First-principles data

| Compound | System | Functional | Remark | d(H–C) at the TS (bond formed) [angstrom] | d(In–O) at the TS (bond formed) [angstrom] | d(O–H) at the TS (bond cleaved) [angstrom] | d(In–C) at the TS (bond cleaved) [angstrom] | Lower bound on the imaginary vibrational wavenumber of the transition state [cm-1] |
|---|---|---|---|---|---|---|---|---|
| amorphous Al2O3 with 7.2×10¹⁴ OH/cm² | reaction O-H* + InMe3 → O-InMe2* + CH4 (first ligand exchange), 1.11 nm² simulation cell | r2SCAN+rVV10 | one patch of a glass that a learned potential made | 1.44 | 3.37 | 1.25 | 2.38 | 1146 |